DFT results

* NbIr (space group Pmma), Cu substituting for Nb (site 2 of 2), 1 in 12: HSEsol mean density of states in a window of roughly ±0.4 eV centred on E_F 0.553 states/eV per atom
* RbTlCdSe2 (space group C2/m), As substituting for Se (3-fold site), 1 in 12: DFT (r2SCAN) cell parameter along the b axis 4.469 angstrom, average distance from the dopant site to its 3 nearest neighbors 2.728 angstrom